With r²SCAN, we obtain for orthorhombic Sc$_{4}$SiCBi (Cmcm, #63) a n(Sc 3d) per atom summed over filled states of 1.8, a barycentre of the filled part of the Sc 3d band referenced to the Fermi energy of -2.62 eV, a n(Si 3p) per atom summed over filled states of 3.5, a barycentre of the filled part of the Si 3p band referenced to the Fermi energy of -2.28 eV, a n(C 2p) per atom summed over filled states of 3.5 and a barycentre of the filled part of the C 2p band referenced to the Fermi energy of -3.19 eV.

Calculations on rhombohedral Ba$_{2}$MgAg$_{6}$Ga (R$\bar{3}$m, #166) with r²SCAN yield a n(Ga 4p) per atom summed over filled states of 3.0 and a barycentre of the filled part of the Ga 4p band referenced to the Fermi energy of -2.48 eV.